First-principles data

Task: estimate the r2SCAN+rVV10 result for the reaction SiH2Cl2(g) → SiHCl2* + H* (dissociative adsorption) at two neighbouring top atoms (bare Si and bare Si) on otherwise H-covered 4H-SiC(0001) (0.98 nm² cell) (remark: its electronic state is in doubt).
Answer: zero-point correction to the reaction energy (from the separated reactants to the product) 0.05 eV